First-principles data

## alpha-niobium subcarbide (Pnma)
r2SCAN+SOC results
remark: The undoped crystal's own electrons and holes change the coefficient by 10 μV/K or more up to 10²¹ per cm³ at 300 K, up to 10²¹ at 600 K and up to 10²¹ at 900 K, and the second set's often at heavier doping and lower temperature too. Those values, of which some even have their sign reversed, hang on the overlap, and on giving electrons and holes the same relaxation time. r2SCAN can close a real gap
undoped conductivity over relaxation time (300 K): 91 ×10¹⁸ per Ω m s
undoped conductivity over relaxation time (600 K): 99 ×10¹⁸ per Ω m s
undoped conductivity over relaxation time (900 K): 110 ×10¹⁸ per Ω m s

## Ga4GeS7 (Pc)
DFT (r2SCAN) results
powder d: 4.89 pm/V
largest d with pump and harmonic polarised alike: 7.21 pm/V
Miller ratio: 0.055 pm/V

## tetragonal BiOBr (P4/nmm), electrons
r2SCAN+SOC results
Seebeck coefficient at 300 K (doping 1e+18 per cm³): -422 μV/K
Seebeck coefficient at 300 K (doping 1e+19 per cm³): -229 μV/K
Seebeck coefficient at 300 K (doping 1e+20 per cm³): -83 μV/K
Seebeck coefficient at 300 K (doping 1e+21 per cm³): -17 μV/K

## SrInAs (Pnma), calculated at 300 K
r2SCAN+rVV10 results
cubic forces at classical thermal displacements percent of harmonic: 22
four phonon percent of heat carrying phonons scattering: 10
tunnelling percent of conductivity: 7

## Y2SiCl2 (P-3m1)
r2SCAN+rVV10 results
rms displacement along one axis at 298 K (Y): 0.086 Å
rms displacement along one axis at 298 K (Si): 0.084 Å
rms displacement along one axis at 298 K (Cl): 0.107 Å

## SnIrSe (P21/c), calculated at 300 K
DFT (r2SCAN) results
median free path (heat carriers): 110 nm
median speed (heat carriers): 2.5 km/s
median lifetime (heat carriers): 35 ps

## trigonal trimagnesium dibismuthide
r2SCAN and r2SCAN+rVV10 results
highest polar longitudinal frequency: 243 cm-1

## Cu2GeO3 (Cc), CB electrons
r2SCAN+SOC results
remark: The undoped crystal's own electrons and holes change the coefficient by 10 μV/K or more up to 10¹⁸ per cm³ at 300 K, up to 10¹⁹ at 600 K and up to 10²⁰ at 900 K, and the second set's often at heavier doping and lower temperature too. Those values hang on the gap, and on giving electrons and holes the same relaxation time. r2SCAN usually makes a gap too narrow. HSE06 gives these bands a gap of 1.53 eV
Seebeck coefficient at 300 K (doping 1e+18 per cm³): -443 μV/K
Seebeck coefficient at 300 K (doping 1e+19 per cm³): -259 μV/K
Seebeck coefficient at 300 K (doping 1e+20 per cm³): -94 μV/K
Seebeck coefficient at 300 K (doping 1e+21 per cm³): -21 μV/K

## monostrontium ruthenate (Pnma), calculated at 600 K
DFT (r2SCAN) results
cubic forces at classical thermal displacements percent of harmonic: 25
four phonon percent of heat carrying phonons scattering: 20
tunnelling percent of conductivity: 22

## BaTi(AsO4)2 (C2/m)
DFT (r2SCAN) results
remark: has imaginary modes
most imaginary phonon frequency: -38 cm-1
highest phonon frequency: 977 cm-1
highest longitudinal phonon frequency at gamma: 961 cm-1

## platinum(IV) fluoride (Fdd2), calculated at 600 K
DFT (r2SCAN) results
median free path (heat carriers): 12 nm
median speed (heat carriers): 1.7 km/s
median lifetime (heat carriers): 5.8 ps

## 27R-carborundum
DFT (r2SCAN) results
largest shear thickness coupling k2: 0.0 %
largest clamped film e31f: 0.04 C/m²
largest harvesting figure: 0.01 GPa